Computed values

According to DFT-PBEsol, the (100) surface of LaRh2InSb (I4mm) (4.4 Å film) has a surface energy of 0.98 J m⁻².
According to DFT-PBE, the (110) surface of Mg2SO (P4/mmm) (14.6 Å film) has a surface energy of -0.07 J m⁻².
According to DFT-r2SCAN, the (11-20) surface of Ga5PAs4 (R3m) (6.0 Å film) (remark: doubtful: it includes the strain energy of another functional's geometry) has a surface energy of 0.78 J m⁻².
At the PET-OMat-S (machine-learned potential) level, a (100)-oriented Rb4PCl surface (Pmn21) (10.7 Å film) shows a surface energy of 0.13 J m⁻².
At the WC level, the (010) surface plane of ZrTiO4 (zirconium titanate) (Pc) (5.0 Å film) (remark: doubtful: it includes the strain energy of another functional's geometry) shows a surface energy of 0.88 J m⁻².
According to rigid-ion Morse (force field), a (110)-oriented Zn2Mg3O5 surface (I4/mmm) (4.2 Å film) has a surface energy of 1.05 J m⁻².
At the DFT-PBEsol level, the (100) surface of Ti2CO2 (I-4m2) (4.9 Å film) shows a surface energy of 1.30 J m⁻².
At the PW91 level, a (001)-oriented NbTi4N5 surface (Immm) (7.6 Å film) (remark: doubtful: it includes the strain energy of another functional's geometry) shows a surface energy of 2.76 J m⁻².
According to DFT-PBE, the (10-11) surface of LiAg3 (P63/mmc) (10.1 Å film) (remark: doubtful: it includes the strain energy of another functional's geometry) has a surface energy of 0.77 J m⁻².
According to DFT (LDA), a (010)-oriented TiTaO4 surface (Cmmm) (10.2 Å film) (remark: doubtful: it includes the strain energy of another functional's geometry) has a surface energy of 0.86 J m⁻².
At the DFT-PBEsol level, a (100)-oriented tetragonal rutile vanadium(IV) oxide surface (4.5 Å film) shows a surface energy of 0.83 J m⁻².
According to r2SCAN+SOC, a (100)-oriented Os2ThSi2 surface (I4/mmm) (8.4 Å film) (remark: doubtful: it includes the strain energy of another functional's geometry) has a surface energy of 2.38 J m⁻².
According to DFT-r2SCAN, a (11-20)-oriented ZnCdTe2 surface (P3m1) (4.4 Å film) has a surface energy of 0.21 J m⁻².
According to PET-MAD-S 1.6 (machine-learned potential), the (11-20) surface of In2PAs (P3m1) (8.4 Å film) has a surface energy of 0.55 J m⁻².
According to DFT-PBE, the (100) surface of SnGeO4 (Cmmm) (9.7 Å film) (remark: doubtful: it includes the strain energy of another functional's geometry) has a surface energy of 1.12 J m⁻².
At the DFT (LDA) level, a (0001)-oriented rhombohedral yttrium oxide fluoride surface (R-3m) (12.5 Å film) (remark: doubtful: it includes the strain energy of another functional's geometry) shows a surface energy of 1.29 J m⁻².
According to PET-OMAD-S (machine-learned potential), the (100) surface of Ga2AlAs3 (Imm2) (4.0 Å film) has a surface energy of 0.60 J m⁻².
At the DFT-PBEsol level, the (10-10) surface of NaBaP (P-62m) (6.8 Å film) shows a surface energy of 0.64 J m⁻².
Measurements on SiC (hexagonal, P63mc) find a mean surface energy of 3 J/m². According to non-SCC DFTB (tight binding), the (11-20) surface plane of SiC (carborundum) (R-3m) (10.8 Å film) has a surface energy of 2.34 J m⁻².
At the DFT-PBEsol level, a (11-20)-oriented Sc2Y2Si3 surface (P-6m2) (11.8 Å film) shows a surface energy of 1.12 J m⁻².
According to DFT-r2SCAN, a (001)-oriented AuCd-type IrMo surface (4.8 Å film) has a surface energy of 2.59 J m⁻².
According to DFT-PBE, a (110)-oriented B1 zirconium(III) nitride surface (6.5 Å film) has a surface energy of 2.62 J m⁻².
At the DFT-PBEsol level, a (110)-oriented TlCsClI surface (P4mm) (17.1 Å film) shows a surface energy of 0.08 J m⁻².
At the DFT-PBE level, a (100)-oriented In3NAs2 surface (Imm2) (8.1 Å film) (remark: doubtful: it includes the strain energy of another functional's geometry) shows a surface energy of 0.44 J m⁻².
At the DFT-PBE level, a (100)-oriented MoWSi4 surface (C2/m) (7.8 Å film) (remark: doubtful: it includes the strain energy of another functional's geometry) shows a surface energy of 2.44 J m⁻².
At the CHGNet 0.3.0 (machine-learned potential) level, a (11-20)-oriented hexagonal molybdenum monophosphide surface (9.6 Å film) shows a surface energy of 1.14 J m⁻².
Experiment gives HfC (phase not stated) a mean surface energy of 1.825 J/m² (1773 K, multiphase equilibrium). At the PET-MAD-S 1.6 (machine-learned potential) level, a (001)-oriented B1 hafnium(IV) carbide surface (4.6 Å film) shows a surface energy of 1.89 J m⁻².
According to DFT-PBE, the (10-10) surface of TaNb2C3 (P-3m1) (11.0 Å film) has a surface energy of 3.15 J m⁻².
At the SevenNet-0 (machine-learned potential) level, a (11-20)-oriented Li2F surface (P-3m1) (5.8 Å film) shows a surface energy of 0.32 J m⁻².
According to MACE-MPA-0+D3(BJ) (machine-learned potential), the (11-20) surface of Ga3B2As4Sb (R3m) (5.8 Å film) has a surface energy of 0.53 J m⁻².
According to DFT-PBEsol, a (11-20)-oriented NiCo2Mo2Si4 surface (P3m1) (3.7 Å film) has a surface energy of 2.09 J m⁻².
According to DFT (LDA), a (110)-oriented Al2CuRu surface (P4/mmm) (4.3 Å film) (remark: doubtful: it includes the strain energy of another functional's geometry) has a surface energy of 2.05 J m⁻².